Calculations on the reaction Hf(CH3O)(MeCp)2(NH)* → Hf(MeCp)2(NH)* + CH3O* on Hf/N-terminated HfN(100) with optB88-vdW//rev-vdW-DF2 (remark: this method puts whole depositions too far uphill; an adsorbate's ring lies on the surface, and has nearly left its metal) yield a reaction energy (each species adsorbed separately) of -0.26 eV.
With rev-vdW-DF2, we obtain for the splitting of H2* into 2 H* on NiSi(111) terminated by both Ni and Si, with Cl precoverage of 6.9 per nm² (slab cell with a surface area of 1.16 nm²) (remark: not checked against measurements; the layer rearranges into a higher form than its reference, and a lower one may exist) a reaction energy (each species adsorbed separately) of 0.14 eV.
With RPBE//rev-vdW-DF2, we obtain for the reaction Al(dmap)I* → Al(dmap)* + I* on Al/Cu-terminated η2-CuAl(001) (axes b < c < a) (dmap: 1-dimethylamino-2-propoxide) (remark: this method puts whole depositions too far uphill) a reaction energy (each species adsorbed separately) of -0.05 eV.
Calculations on the reaction Al(C2H5)2Cl* → Al(C2H5)2* + Cl* on Al/Cu-terminated θ-CuAl2(101) with r2SCAN+rVV10//rev-vdW-DF2 (remark: this method puts whole depositions too far uphill) yield a reaction energy (each species adsorbed separately) of 0.14 eV.
Calculations on the reaction N2H4* → NH2NH* + H* on Mo(110) precovered with 2.7 N(CH3)2 per nm² (1.12 nm² cell) with optB88-vdW//rev-vdW-DF2 (remark: not checked against measurements) yield a reaction energy (each species adsorbed separately) of -1.45 eV.
With RPBE//rev-vdW-DF2, we obtain for the elementary step CNH* → CN* + H* on the Si-precovered (15.3 per nm²) Si-terminated IrSi(011) surface, axes b < a < c (slab cell with a surface area of 1.57 nm²) (remark: not checked against measurements; the surface itself rearranges; an adsorbed state may be short-lived; the layer is metastable) a reaction energy (each species adsorbed separately) of -0.79 eV.
With rev-vdW-DF2, we obtain for the AlF–F bond-breaking step AlF2* → AlF* + F* on Al-terminated D023-ZrAl3(110) (remark: this method puts whole depositions too far uphill) a reaction energy (each species adsorbed separately) of 0.34 eV.
Calculations on CH3CH2CHC(a) → CH3CHCHC(a) + H(a) on the Rh(100) facet with r2SCAN+rVV10//rev-vdW-DF2 (remark: not checked against measurements) yield a reaction energy (each species adsorbed separately) of -0.27 eV.
With RPBE//rev-vdW-DF2, we obtain for the reaction Si3H8* → SiH3SiH2* + SiH3* on Co/Si-terminated CoSi(100) precovered with 1.9 (Cp) per nm² (slab cell with a surface area of 1.56 nm²) (remark: not checked against measurements; an adsorbate has partly split; an adsorbed state may be short-lived; it may split as it lands) a reaction energy (each species adsorbed separately) of -0.90 eV.
Calculations on the reaction BH3(g) → BH2* + H* (dissociative adsorption) at two neighbouring top atoms (bare C and bare C) on otherwise H-terminated diamond (111) surface (in-plane supercell area 0.88 nm²) with ωB97M-V//r2SCAN+rVV10 (remark: not checked against measurements; a structure isn't fully relaxed; its electronic state is in doubt) yield a reaction energy (from the separated reactants to the product) of -4.29 eV.
With optB88-vdW//rev-vdW-DF2, we obtain for Co(tmeda)Cl2* + SiCl3* → Co(tmeda)Cl* + SiCl4* on Co/Si-terminated CoSi2(110) (tmeda: tetramethylethylenediamine) (remark: this method puts whole depositions too far uphill) a reaction energy (each species adsorbed separately) of 0.29 eV.
Calculations on the reaction O-H* + O-Cu(hfac)* → (O)2Cu* + Hhfac (later ligand exchange; following O-H* + Cu(hfac)2 → O-Cu(hfac)* + Hhfac; the grafted Cu is bonded to one O and one OH of the surface) on amorphous SiO2 with 4.1×10¹⁴ OH/cm² (in-plane supercell area 1.45 nm²) with HSE06-D3(BJ)//r2SCAN+rVV10 (remark: not checked against measurements; may be largely strain; one patch of a glass that a learned potential made) yield a reaction energy (to the separated products) of 1.79 eV, a reaction energy (to the adsorbed products, before desorption) of 1.02 eV and a desorption energy of the gaseous product of 0.77 eV.
Calculations on the reaction Na-O + NH3 → Na-NH2 + H-O of one molecule with one Na-O bond in a-Na2Si2O5 (for cleavage of one typical Na–O bond of length 2.33 Å, Na center bound to 5 O, departing O bound to 1 Si and 3 Na, angles at O of 94°, 101° and 113° to the bond) with r2SCAN on r2SCAN+rVV10 geometries (remark: the same calculation in r2SCAN+rVV10 missed its lab check on reaction energies; a learned potential made the glass; other bonds change too; the search is unsure in glasses with a metal; the attacked bond doesn't fully break) yield a reaction energy (from the free gas and the empty glass, negative if favourable) of 1.87 eV.
With HSE06-D3(BJ)//r2SCAN+rVV10, we obtain for the ligand transfer F* + In(CH3)3 → CH3* + InF(CH3)2, which hands CH3 to a top Mg atom (originally bonded to 5 F) on MgF2(110) (1.58 nm² cell) (remark: not checked against measurements; the ligand ends on another atom) a reaction energy (from the separated reactants to the separated products) of 1.68 eV.
With optB88-vdW//rev-vdW-DF2, we obtain for Ni–CH3N(CH2)CH2CH(CH3)O bond cleavage in adsorbed Ni(CH3N(CH2)CH2CH(CH3)O) on Ni(111), with both fragments staying adsorbed (remark: this method puts whole depositions too far uphill) a reaction energy (each species adsorbed separately) of 0.33 eV.
Calculations on MoBr4(a) + Si(a) → MoBr3(a) + SiBr(a) on Mo5Si3(110) (Si-terminated) with rev-vdW-DF2 (remark: this method puts whole depositions too far uphill) yield a reaction energy (each species adsorbed separately) of -1.95 eV.
With PBE0-D3(BJ) on r2SCAN+rVV10 geometries, we obtain for the reaction Al-O + HCl → Al-Cl + H-O of one molecule with one Al-O bond in amorphous Al3O3N (at one 1.7 Å bond picked for a low product, with the attacked Al bonded to 4 O, and the leaving O to 2 Al at an angle of 166° to the bond) (remark: the same calculation in r2SCAN+rVV10 missed its lab check on reaction energies; a learned potential made the glass; other bonds change too; the search is unsure in glasses with a metal; the molecule falls apart with no barrier; the attacked bond doesn't fully break) a reaction energy (from the free gas and the empty glass, negative if favourable) of -0.11 eV.
With RPBE//rev-vdW-DF2, we obtain for the reaction Pt(CH3)2(cod)* + O* → Pt(CH3)2* + cyclo[CH(O)CH2CH2CHCHCH2CH2CH]* on Pt(111) (cod: 1,5-cyclooctadiene) (remark: this method puts whole depositions too far uphill) a reaction energy (each species adsorbed separately) of -0.43 eV.
With r2SCAN on r2SCAN+rVV10 geometries, we obtain for the reaction S-S + HBr → S-Br + H-S of one molecule with one S-S bond in amorphous GeS2 (at one 2.06 Å bond picked as typical, with the attacked S bonded to 1 S and 1 Ge, and the leaving S to 1 S and 1 Ge at an angle of 102° to the bond) (remark: the same calculation in r2SCAN+rVV10 missed its lab check on reaction energies; a learned potential made the glass) a reaction energy (from the free gas and the empty glass, negative if favourable) of 0.58 eV.
With r2SCAN+rVV10//rev-vdW-DF2, we obtain for the reaction CH3C(N)NCH2O* + O* → CH3C(N)NCHO* + OH* on Cu(111) (remark: not checked against measurements) a reaction energy (each species adsorbed separately) of -0.89 eV.
Calculations on the reaction Y-O + NH3 → Y-NH2 + H-O of one molecule with one Y-O bond in a-Y2Si2O7 (one 2.26 Å Y–O bond picked for a low transition state and a low product, attacked Y bonded to 8 O, leaving O bonded to 1 Si and 2 Y at 98° and 141° to the bond) with PBE0-D3(BJ) on r2SCAN+rVV10 geometries (remark: the same calculation in r2SCAN+rVV10 missed its lab check on reaction energies; a learned potential made the glass; other bonds change too; the search is unsure in glasses with a metal; the attacked bond doesn't fully break) yield a reaction energy (from the free gas and the empty glass, negative if favourable) of -0.70 eV.
With r2SCAN+rVV10//rev-vdW-DF2, we obtain for the surface reaction Ti(CH3)Cl3_ads → Ti(CH3)Cl2_ads + Cl_ads on Ti5Si3(0001), Si/Ti termination (remark: this method puts whole depositions too far uphill; run without spin, with rev-vdW-DF2's change with spin added; the program warned about an electronic state) a reaction energy (each species adsorbed separately) of -1.98 eV.
With optB88-vdW//rev-vdW-DF2, we obtain for the reaction TaCp(CO)3* → Ta(CO)3* + (Cp)* on N-terminated ε-TaN(10-11) (remark: this method puts whole depositions too far uphill) a reaction energy (each species adsorbed separately) of -0.21 eV.
With r2SCAN+rVV10//rev-vdW-DF2, we obtain for the reaction SiBr2Cl* → SiBrCl* + Br* on Si/Ti-terminated C54-TiSi2(131) (axes a < b < c) (remark: not checked against measurements) a reaction energy (each species adsorbed separately) of -1.37 eV.